Relaxed structures from a DFT study of interstitial O near the interface of amorphous HfO2 on amorphous InGa3Zn2O8

They can include metastable forms and reference structures, such as a clean host or a free molecule. Learned potentials proposed many of the starting structures, and made any amorphous part.

A periodic cell (Ga30Hf40In10O161Zn20, charge -2), relaxed in HSE06:
261
Lattice="11 0 0 0 11 0 0 0 25.96" pbc="T T T"
O 6.264 8.385 0.022
Ga 0.859 4.833 0.176
O 0.635 1.308 0.379
Ga 1.807 9.354 0.6
O 4.296 10.985 0.661
O 4.487 5.728 0.752
O 10.289 5.847 0.918
O 0.423 8.145 0.877
O 3.419 8.453 0.911
Zn 4.787 1.874 1.042
In 9.729 2.425 1.103
O 7.804 9.881 1.252
O 1.793 5.52 1.67
O 7.164 5.858 1.733
Zn 7.335 0.739 1.771
Zn 7.087 7.992 1.797
In 9.835 9.774 1.829
O 1.049 10.389 1.989
Ga 1.408 1.278 2.141
Zn 5.634 4.591 2.101
Ga 4.528 9.832 2.136
O 3.143 2.002 2.205
O 6.194 2.685 2.16
Ga 0.481 6.79 2.271
O 0.562 3.004 2.358
O 9.039 7.742 2.378
O 9.37 0.84 2.458
In 3.412 6.75 2.527
O 8.987 3.772 2.628
Ga 8.868 5.681 2.579
Zn 2.528 3.805 2.69
O 5.89 0.003 2.945
O 5.123 8.068 2.859
O 1.7 7.911 3.105
O 4.098 4.866 3.346
O 3.339 10.267 3.473
Zn 7.523 2.901 3.612
O 10.592 5.797 3.553
Zn 4.21 1.079 3.804
Ga 10.947 4.006 3.82
Ga 1.551 9.71 3.763
O 10.234 9.684 3.979
O 1.12 0.815 4.141
O 8.195 6.117 4.349
In 10.006 0.768 4.543
In 9.011 8.034 4.52
O 7.067 8.921 4.496
O 1.675 4.033 4.65
Ga 5.461 7.995 4.673
Ga 6.734 10.715 4.716
O 7.899 1.239 4.772
O 3.167 6.658 4.904
O 3.713 2.538 5.051
O 10.141 2.931 5.089
O 6.613 3.697 5.085
Ga 3.32 4.822 5.148
O 5.217 0.427 5.465
Ga 7.16 5.314 5.575
O 5.793 6.518 5.65
O 1.516 9.245 5.561
In 1.943 1.847 5.78
Ga 2.604 7.898 6.06
Zn 5.141 3.026 6.203
O 4.406 8.713 6.171
O 9.72 7.933 6.449
O 7.54 10.548 6.606
O 10.341 0.283 6.653
Ga 7.693 1.375 6.673
Zn 10.946 9.422 6.664
Ga 10.332 3.425 6.848
Ga 4.426 10.51 6.793
O 4.016 4.591 6.873
O 2.773 0.234 7.185
O 0.926 2.658 7.348
O 10.418 5.159 7.347
O 7.833 5.297 7.318
Zn 5.497 7.294 7.349
O 6.347 2.329 7.509
Ga 9 6.729 7.615
O 8.997 2.359 7.672
O 1.88 7.496 7.699
O 7.285 7.837 8.057
Zn 0.842 5.91 8.267
Ga 7.121 9.694 8.277
O 5.443 10.518 8.303
Ga 9.917 0.555 8.457
O 0.309 9.951 8.713
In 7.561 3.722 8.758
Ga 4.1 4.766 8.783
Ga 2.148 10.553 8.796
O 4.435 6.823 8.861
Zn 1.701 2.739 9.047
Zn 5.51 1.45 9.057
O 3.717 2.943 9.091
O 8.346 10.769 9.135
O 10.095 7.007 9.172
Ga 2.739 7.522 9.391
O 5.893 4.804 9.495
O 3.324 9.318 9.495
O 2.314 5.563 9.558
O 1.972 0.93 9.955
Ga 10.729 8.646 9.969
O 7.093 2.175 10.119
In 6.216 6.821 10.119
O 10.065 1.255 10.211
O 6.375 8.989 10.324
O 8.755 4.267 10.5
O 1.288 7.903 10.609
O 4.835 0.712 10.674
O 1.007 3.354 10.713
Ga 9.458 5.964 10.695
Ga 4.765 9.906 10.664
Ga 8.252 0.861 10.807
O 8.07 7.048 10.977
In 3.463 2.138 11.093
O 9.679 9.381 11.237
Zn 0.615 0.522 11.254
Ga 1.792 4.939 11.42
O 3.52 4.164 11.59
Ga 7.9 8.941 11.6
Zn 7.261 3.401 11.703
O 10.907 5.551 11.682
O 5.164 6.674 11.896
In 10.268 3.111 11.961
O 7.434 10.784 12.101
O 4.299 9.38 12.343
O 8.444 2.008 12.441
O 1.196 9.989 12.361
Ga 4.798 5.045 12.511
Ga 1.266 8.132 12.539
O 2.103 6.425 12.793
O 3.039 1.312 12.918
O 0.169 1.424 12.978
O 6.047 3.828 13.05
O 1.253 3.951 13.249
Zn 5.568 8.171 13.165
O 7.469 8.328 13.264
Zn 3.044 10.359 13.392
Zn 10.617 10.439 13.419
O 10.649 7.622 13.484
O 9.619 4.263 13.691
Hf 0.128 5.642 13.831
Hf 7.468 0.766 13.96
Hf 1.784 2.272 14.063
O 4.251 5.183 14.3
O 2.19 8.508 14.272
Zn 8.969 8.012 14.369
O 8.98 10.643 14.531
Hf 3.183 6.828 14.757
O 5.762 1.786 14.861
O 4.969 7.793 14.98
Hf 5.335 3.725 15.16
O 6.263 10.386 15.235
O 8.61 2.077 15.253
O 1.594 5.646 15.291
O 0.338 10.429 15.251
O 3.112 10.756 15.374
O 3.196 2.913 15.488
O 7.065 4.824 15.617
O 10.053 5.836 15.634
Hf 8.93 4.1 15.658
O 0.727 1.909 15.759
Hf 10.021 0.775 16.037
O 8.12 7.901 16.078
Hf 4.803 0.454 16.205
Hf 1.647 9.325 16.152
Hf 6.239 8.632 16.363
O 2.73 7.488 16.682
O 0.033 7.994 16.838
O 0.013 3.94 16.999
Hf 0.64 6.048 17.018
Hf 1.926 2.893 17.169
O 5.333 3.888 17.186
O 4.81 9.672 17.449
O 9.92 10.321 17.513
O 5.553 7.09 17.612
O 6.071 1.077 17.697
O 8.473 4.202 17.661
O 3.552 1.693 17.844
O 9.631 1.769 17.837
Hf 6.809 5.429 17.838
Hf 9.143 8.392 17.784
O 2.246 9.939 17.933
O 2.179 4.756 17.997
O 7.377 9.464 18.043
Hf 3.713 8.006 18.43
O 1.116 1.623 18.599
O 8.241 6.709 18.671
Hf 5.293 2.673 18.845
Hf 10.094 3.568 18.828
O 10.788 5.681 18.9
O 1.741 7.487 19.125
Hf 10.215 0.382 19.199
Hf 2.744 0.376 19.311
Hf 6.594 10.911 19.316
O 6.19 4.564 19.526
O 3.886 6.292 19.62
O 10.121 8.312 19.6
O 6.994 1.992 19.85
Hf 1.815 5.561 19.895
O 4.699 0.859 20
O 3.579 9.352 20.04
O 8.504 10.74 20.135
O 0.86 10.637 20.167
O 0.788 3.823 20.289
O 8.909 4.42 20.253
O 9.953 2.001 20.426
Hf 9.454 6.397 20.432
O 4.198 3.355 20.451
Hf 0.902 8.658 20.567
O 6.254 9.745 21
O 2.4 1.499 21.137
Hf 4.737 5.249 21.188
Hf 7.586 3.263 21.28
O 0.394 6.679 21.315
O 8.096 7.621 21.346
Hf 0.613 2.249 21.506
O 2.684 5.544 21.734
Hf 8.193 9.57 21.828
Hf 4.459 9.009 21.872
Hf 4.217 1.951 22.03
O 6.616 4.872 22.036
O 5.315 7.13 21.993
O 10.33 9.386 21.985
O 2.338 8.378 22.088
O 6.22 2.124 22.525
O 9.1 5.636 22.486
O 4.268 10.919 22.55
O 8.686 2.771 22.923
O 4.223 3.923 22.921
Hf 7.233 6.64 22.962
O 0.485 3.422 23.119
Hf 1.672 6.723 23.064
O 0.457 0.902 23.238
O 7.191 8.685 23.472
O 8.719 10.716 23.489
Hf 9.676 4.301 23.84
Hf 10.733 10.113 23.775
O 3.174 1.662 24.032
O 0.435 8.174 24.001
O 4.27 8.878 24.035
Hf 7.09 2.191 24.423
O 3.119 6.32 24.41
O 0.317 5.751 24.481
O 5.793 5.947 24.5
Hf 3.942 10.812 24.579
O 6.106 0.278 24.696
Hf 1.282 2.147 24.674
O 8.466 6.643 24.745
Hf 4.151 4.464 24.797
O 8.034 3.939 25.03
O 1.92 10.277 24.986
Hf 7.526 9.904 25.117
O 5.42 2.979 25.408
Hf 10.218 7.325 25.37
Hf 4.613 7.435 25.415
O 9.634 9.38 25.447
O 10.672 3.47 25.533
O 2.329 3.802 25.478
Zn 7.241 5.493 25.825
O 8.189 1.323 25.94

A periodic cell (Ga30Hf40In10O161Zn20, charge -2), relaxed in HSE06:
261
Lattice="11 0 0 0 11 0 0 0 25.96" pbc="T T T"
O 6.305 8.393 -0.001
Ga 0.877 4.867 0.22
O 0.612 1.318 0.383
O 0.829 7.844 0.578
Ga 1.843 9.345 0.556
O 4.244 0.009 0.654
O 4.552 5.651 0.651
O 10.252 5.77 0.901
Zn 4.697 1.907 0.986
O 3.49 8.502 0.968
In 9.727 2.437 1.096
O 7.812 9.962 1.207
Zn 7.251 0.812 1.716
O 7.222 6.025 1.691
O 1.795 5.524 1.753
Zn 7.125 8.119 1.801
In 9.801 9.946 1.897
O 0.991 10.342 1.912
Zn 5.599 4.671 2.046
O 6.136 2.699 2.096
Ga 4.438 9.782 2.14
Ga 1.381 1.29 2.156
O 3.105 2.044 2.174
Ga 0.413 6.865 2.203
O 9.601 7.828 2.183
O 0.488 3.001 2.359
O 8.878 3.772 2.51
Ga 8.893 5.627 2.467
O 9.217 0.937 2.573
Zn 2.57 3.852 2.706
O 5.788 0.009 2.91
In 3.327 6.815 2.869
O 5.115 8.015 2.909
O 1.588 7.944 3.154
O 4.167 4.91 3.407
Zn 7.456 3.002 3.49
O 3.275 10.276 3.49
O 10.512 5.812 3.559
O 7.555 8.825 3.706
Zn 4.113 1.068 3.785
Ga 0.038 4.041 3.848
Ga 1.439 9.735 3.815
O 10.377 9.733 4.022
O 1.103 0.801 4.086
O 8.049 6.201 4.241
In 9.378 7.885 4.389
Ga 6.691 10.459 4.444
O 1.738 4.167 4.534
Ga 6.15 7.771 4.454
In 9.993 0.82 4.638
O 3.568 2.36 5.09
O 10.121 2.985 5.059
O 6.666 3.581 5.052
O 3.058 6.616 5.059
O 7.994 0.557 5.199
Ga 3.336 4.789 5.24
Ga 7.186 5.217 5.564
O 5.818 6.436 5.633
O 5.997 9.198 5.621
O 1.531 9.252 5.633
O 5.479 0.604 5.665
In 1.933 1.424 5.977
Zn 5.181 2.757 6.086
Ga 2.539 7.866 6.239
O 9.656 7.984 6.441
O 10.869 0.461 6.637
Ga 4.679 10.241 6.716
Ga 10.501 3.498 6.793
Zn 10.967 9.419 6.757
Ga 7.105 0.679 6.875
O 4.178 4.417 6.852
O 4.003 8.59 7.056
O 10.533 5.27 7.161
O 3.053 0.161 7.298
O 1.184 2.881 7.258
O 7.935 5.198 7.254
Zn 5.486 7.381 7.276
O 6.433 2.276 7.546
Ga 9.109 6.63 7.575
O 9.352 2.524 7.841
O 1.761 7.387 7.84
O 8.435 10.757 7.894
O 5.971 10.558 8.097
O 7.304 7.636 8.204
Ga 9.929 0.785 8.258
Zn 0.811 5.811 8.406
In 7.722 3.569 8.655
Ga 4.28 4.632 8.727
O 0.447 9.845 8.693
Ga 7.454 9.406 8.791
Ga 2.276 10.388 8.788
O 4.479 6.578 8.887
Zn 1.774 2.689 9.013
Zn 5.453 1.494 9.081
O 3.797 2.871 9.181
O 10.104 6.87 9.222
Ga 2.787 7.379 9.407
O 6.062 4.612 9.56
O 2.292 5.439 9.649
O 3.373 9.184 9.695
O 1.968 0.808 9.918
Ga 10.736 8.698 9.99
O 9.905 0.997 10.136
O 7.137 2.029 10.104
In 6.293 6.67 10.06
O 8.949 9.276 10.144
O 6.371 8.942 10.374
O 8.836 4.155 10.505
O 4.806 0.618 10.645
O 1.268 7.793 10.629
Ga 9.487 5.882 10.71
O 1.09 3.139 10.767
Ga 4.762 9.822 10.783
Ga 8.272 0.925 11.023
Zn 0.537 0.464 11.135
In 3.364 1.987 11.148
O 8.05 6.862 11.161
Ga 1.822 4.798 11.409
Zn 7.198 3.471 11.534
Ga 7.9 8.809 11.641
O 3.524 4.005 11.716
O 10.934 5.338 11.705
O 5.127 6.688 11.828
O 0.135 9.649 11.879
In 10.25 3.128 11.993
O 7.65 10.679 12.215
O 8.342 2.086 12.523
Ga 4.737 5.075 12.48
Ga 1.122 8.063 12.495
O 4.552 9.369 12.5
O 2.095 6.357 12.833
O 2.886 0.991 12.912
O 0.06 1.331 12.861
O 6.193 4.088 12.977
Zn 5.714 7.991 13.223
O 1.326 3.796 13.329
O 7.599 8.261 13.347
O 10.583 7.436 13.422
Zn 10.414 10.453 13.465
Zn 3.431 10.243 13.675
O 9.736 4.17 13.808
Hf 0.235 5.541 13.856
Hf 7.438 0.802 14.084
Hf 1.653 2.04 14.064
O 2.112 8.635 14.076
O 4.291 5.27 14.332
Zn 8.938 7.542 14.521
O 5.769 2.013 14.724
Hf 3.165 6.929 14.7
O 8.933 10.68 14.727
Hf 5.671 4.001 15.039
O 4.922 7.924 14.992
O 0.477 10.68 15.108
O 8.53 2.122 15.341
O 6.127 10.608 15.297
O 1.651 5.688 15.354
O 3.128 2.522 15.489
O 7.277 5.033 15.578
O 10.063 5.943 15.609
O 3.273 10.632 15.557
O 0.536 2.094 15.756
Hf 9.096 4.1 15.778
Hf 9.982 0.827 16.105
Hf 4.638 0.981 16.13
O 7.966 7.91 16.146
Hf 1.579 9.427 16.179
Hf 6.163 8.849 16.445
O 2.718 7.66 16.609
O 10.998 8.083 16.736
O 5.405 3.918 17.041
O 10.95 4.065 17.011
Hf 0.662 6.165 17.065
Hf 1.86 2.963 17.151
O 10.081 10.368 17.521
O 5.969 1.187 17.637
O 5.49 7.165 17.566
O 8.437 4.252 17.697
Hf 6.834 5.588 17.807
Hf 9.133 8.474 17.758
O 3.511 1.843 17.884
O 9.556 1.812 17.889
O 4.937 9.691 17.929
O 7.473 9.652 17.938
O 2.168 10.058 17.92
O 2.16 4.811 17.995
Hf 3.681 8.061 18.451
O 1.073 1.756 18.563
O 8.238 6.814 18.667
Hf 5.288 2.813 18.824
Hf 10.061 3.623 18.881
O 10.75 5.731 18.889
O 1.662 7.499 19
Hf 6.411 10.914 19.243
Hf 10.091 0.407 19.267
Hf 2.679 0.478 19.33
O 6.069 4.74 19.421
O 10.137 8.402 19.55
O 3.822 6.406 19.659
O 6.92 2.077 19.828
Hf 1.78 5.611 19.918
O 4.63 0.915 19.994
O 3.282 9.389 20.11
O 8.372 10.793 20.114
O 8.848 4.489 20.232
O 0.798 10.754 20.162
O 0.729 3.886 20.303
O 4.185 3.418 20.436
Hf 9.462 6.465 20.435
O 9.878 2.065 20.473
Hf 0.966 8.745 20.527
O 6.158 9.744 20.959
O 2.36 1.596 21.14
Hf 4.729 5.3 21.188
Hf 7.622 3.25 21.313
O 0.413 6.763 21.256
O 8.074 7.671 21.301
Hf 0.563 2.306 21.552
O 2.651 5.574 21.743
Hf 8.139 9.608 21.799
Hf 4.378 9.03 21.897
O 10.291 9.492 21.901
Hf 4.204 2.002 22.024
O 6.631 4.889 21.97
O 5.302 7.172 21.972
O 2.288 8.417 22.156
O 9.124 5.67 22.423
O 6.223 2.14 22.518
O 4.231 10.954 22.536
O 4.242 3.97 22.892
Hf 7.24 6.66 22.931
O 8.681 2.835 22.982
O 0.461 3.485 23.133
Hf 1.631 6.738 23.091
O 0.434 0.942 23.237
O 7.235 8.685 23.469
O 8.705 10.736 23.481
Hf 10.707 10.131 23.736
Hf 9.631 4.428 23.925
O 0.273 8.16 23.877
O 3.149 1.703 24.02
O 4.296 8.904 24.042
Hf 7.082 2.223 24.432
O 5.81 6.01 24.43
O 3.121 6.374 24.406
O 0.319 5.774 24.506
Hf 3.917 10.846 24.573
O 6.099 0.295 24.694
Hf 1.248 2.194 24.681
O 8.54 6.523 24.676
Hf 4.138 4.497 24.794
O 1.916 10.266 24.933
O 7.992 3.958 25.087
Hf 7.53 9.945 25.101
O 5.386 2.98 25.369
Hf 10.226 7.381 25.415
O 10.674 3.487 25.526
O 2.323 3.834 25.478
Hf 4.618 7.45 25.456
O 9.688 9.415 25.483
Zn 7.194 5.558 25.798
O 8.195 1.334 25.924

A periodic cell (Ga30Hf40In10O161Zn20, charge -1, net moment 1 μB), relaxed in HSE06:
261
Lattice="11 0 0 0 11 0 0 0 25.96" pbc="T T T"
O 6.298 8.377 0.041
Ga 0.843 4.858 0.201
O 0.636 1.326 0.405
Ga 1.799 9.344 0.534
O 4.207 0.025 0.645
O 0.841 7.806 0.584
O 4.494 5.76 0.731
O 10.222 5.763 0.897
O 3.483 8.507 0.912
Zn 4.689 1.916 0.991
In 9.74 2.425 1.121
O 7.779 9.992 1.183
Zn 7.234 0.831 1.686
O 1.764 5.464 1.73
O 7.221 6.003 1.723
Zn 6.953 8.058 1.908
In 9.736 9.905 1.948
O 0.96 10.312 1.917
O 6.132 2.678 2.114
Zn 5.669 4.664 2.059
Ga 4.402 9.801 2.108
Ga 1.383 1.268 2.173
O 3.113 2.027 2.208
Ga 0.392 6.859 2.244
O 9.644 7.803 2.258
O 0.516 2.983 2.405
In 3.352 6.763 2.426
O 8.827 3.729 2.499
Ga 8.92 5.581 2.508
O 9.228 0.914 2.575
Zn 2.603 3.837 2.712
O 5.745 0.017 2.906
O 5.058 8.054 2.952
O 1.66 7.879 3.134
O 4.199 4.938 3.374
Zn 7.456 2.931 3.535
O 7.691 9.044 3.5
O 3.249 10.238 3.475
O 10.573 5.737 3.55
Zn 4.107 1.016 3.757
Ga 1.429 9.669 3.782
Ga 0.15 4.036 3.895
O 1.106 0.789 4.094
O 10.398 9.711 4.087
O 8.16 6.139 4.248
In 9.22 7.934 4.45
Ga 6.733 10.434 4.379
In 10 0.819 4.623
O 1.867 4.219 4.579
Ga 5.181 7.732 4.784
O 3.331 6.825 4.937
O 7.973 0.644 5.145
O 10.207 2.979 5.079
O 6.653 3.587 5.071
O 3.656 2.139 5.197
Ga 3.448 4.967 5.18
O 6.646 8.803 5.334
Ga 7.231 5.236 5.519
O 1.566 9.277 5.639
O 5.555 0.248 5.694
O 5.748 6.27 5.737
In 1.909 1.391 5.977
Zn 5.143 2.882 6.13
Ga 2.594 7.923 6.191
O 9.702 7.961 6.465
O 4.361 8.566 6.48
O 10.854 0.439 6.649
Zn 10.958 9.426 6.721
Ga 7.097 0.644 6.838
Ga 10.512 3.492 6.818
O 4.046 4.444 6.864
Ga 4.597 10.319 6.94
O 7.98 5.193 7.232
O 10.595 5.261 7.207
O 1.168 2.815 7.289
O 2.986 0.091 7.371
Zn 5.674 7.238 7.385
O 6.373 2.218 7.516
Ga 9.167 6.607 7.59
O 9.308 2.519 7.807
O 1.963 7.382 7.799
O 8.409 10.734 7.862
Ga 9.887 0.793 8.234
O 5.961 10.484 8.185
O 7.396 7.601 8.262
Zn 0.906 5.844 8.386
In 7.694 3.571 8.623
O 0.441 9.779 8.693
Ga 4.216 4.653 8.75
Ga 7.495 9.38 8.829
O 4.539 6.635 8.888
Ga 2.205 10.358 8.876
Zn 1.78 2.652 9.029
Zn 5.447 1.55 9.126
O 3.792 2.86 9.194
O 10.186 6.874 9.244
O 6.034 4.615 9.508
Ga 2.859 7.381 9.458
O 3.491 9.188 9.536
O 2.38 5.44 9.647
O 1.954 0.78 9.981
Ga 10.746 8.674 10.021
O 9.884 0.979 10.105
O 7.142 2.051 10.091
In 6.328 6.628 10.135
O 8.96 9.274 10.158
O 6.394 8.903 10.4
O 8.84 4.159 10.482
O 1.372 7.836 10.628
O 4.813 0.623 10.663
Ga 9.521 5.867 10.708
O 1.099 3.142 10.761
Ga 4.802 9.825 10.755
Ga 8.264 0.933 11.021
Zn 0.484 0.442 11.145
In 3.353 1.969 11.188
O 8.099 6.854 11.184
Ga 1.841 4.778 11.43
Zn 7.235 3.482 11.549
O 3.534 3.986 11.725
O 10.967 5.333 11.698
Ga 7.92 8.81 11.665
O 5.115 6.664 11.84
O 0.116 9.604 11.871
In 10.264 3.128 12.009
O 7.639 10.682 12.21
O 4.491 9.32 12.444
O 8.349 2.088 12.513
Ga 4.731 5.056 12.514
Ga 1.145 8.038 12.508
O 0.029 1.305 12.846
O 2.112 6.327 12.837
O 2.873 0.961 12.932
O 6.21 4.093 12.975
Zn 5.703 8.001 13.216
O 1.308 3.75 13.331
O 10.591 7.413 13.412
O 7.593 8.252 13.359
Zn 10.412 10.419 13.476
Zn 3.444 10.217 13.675
O 9.726 4.176 13.804
Hf 0.245 5.523 13.866
Hf 7.428 0.796 14.095
Hf 1.614 1.983 14.087
O 2.108 8.616 14.08
O 4.301 5.254 14.357
Zn 8.93 7.495 14.528
O 5.754 2.011 14.721
Hf 3.171 6.919 14.719
O 8.937 10.676 14.726
Hf 5.708 4.001 15.047
O 4.918 7.929 14.982
O 0.517 10.736 15.084
O 8.506 2.12 15.34
O 6.127 10.606 15.284
O 1.653 5.672 15.364
O 3.081 2.476 15.496
O 7.302 5.041 15.578
O 10.067 5.94 15.605
O 3.291 10.598 15.555
O 0.474 2.139 15.758
Hf 9.114 4.09 15.793
Hf 9.968 0.833 16.109
Hf 4.621 0.981 16.13
O 7.961 7.901 16.149
Hf 1.57 9.434 16.18
Hf 6.164 8.85 16.445
O 2.708 7.662 16.61
O 10.993 8.087 16.721
O 5.408 3.92 17.034
O 10.947 4.084 17.032
Hf 0.666 6.175 17.076
Hf 1.843 2.971 17.155
O 10.102 10.369 17.511
O 5.958 1.19 17.631
O 5.483 7.168 17.555
O 8.433 4.253 17.699
Hf 6.836 5.597 17.808
Hf 9.131 8.479 17.754
O 9.537 1.812 17.888
O 3.503 1.856 17.888
O 4.941 9.692 17.932
O 7.48 9.669 17.922
O 2.166 10.066 17.912
O 2.162 4.816 18.002
Hf 3.676 8.068 18.45
O 1.059 1.757 18.553
O 8.232 6.823 18.67
Hf 5.282 2.819 18.821
Hf 10.051 3.624 18.893
O 10.743 5.738 18.895
O 1.653 7.5 18.994
Hf 6.405 10.919 19.236
Hf 10.078 0.405 19.266
Hf 2.67 0.486 19.328
O 6.059 4.749 19.416
O 10.129 8.408 19.547
O 3.822 6.426 19.665
O 6.911 2.08 19.826
Hf 1.769 5.611 19.921
O 4.624 0.92 19.991
O 3.27 9.399 20.101
O 8.362 10.79 20.117
O 8.835 4.492 20.235
O 0.787 10.759 20.16
O 0.718 3.885 20.305
O 4.183 3.426 20.437
Hf 9.454 6.468 20.436
O 9.871 2.063 20.469
Hf 0.956 8.749 20.526
O 6.147 9.739 20.946
O 2.352 1.6 21.133
Hf 4.722 5.311 21.183
Hf 7.608 3.25 21.315
O 0.404 6.765 21.257
O 8.065 7.669 21.311
Hf 0.553 2.299 21.554
O 2.644 5.573 21.74
Hf 8.123 9.608 21.805
Hf 4.37 9.039 21.878
O 10.278 9.486 21.903
Hf 4.198 2.004 22.013
O 6.618 4.893 21.973
O 5.285 7.17 21.999
O 2.28 8.416 22.147
O 9.116 5.667 22.425
O 6.21 2.149 22.523
O 4.224 10.962 22.523
O 4.226 3.973 22.9
Hf 7.239 6.656 22.931
O 8.676 2.823 22.975
O 0.456 3.479 23.133
Hf 1.617 6.74 23.084
O 0.421 0.939 23.24
O 7.192 8.682 23.472
O 8.69 10.722 23.488
Hf 10.694 10.125 23.739
Hf 9.63 4.415 23.911
O 0.275 8.161 23.886
O 3.144 1.711 24.011
O 4.283 8.932 24.018
Hf 7.074 2.239 24.439
O 3.115 6.372 24.394
O 0.302 5.768 24.496
O 5.798 5.985 24.472
Hf 3.905 10.869 24.562
O 6.085 0.304 24.71
Hf 1.242 2.187 24.684
O 8.523 6.558 24.669
Hf 4.122 4.503 24.778
O 1.899 10.276 24.924
O 7.973 3.986 25.052
Hf 7.517 9.938 25.107
O 5.375 3.013 25.397
Hf 10.22 7.376 25.422
Hf 4.64 7.477 25.367
O 10.659 3.47 25.526
O 2.314 3.836 25.466
O 9.678 9.4 25.49
Zn 7.236 5.585 25.822
O 8.199 1.37 25.917
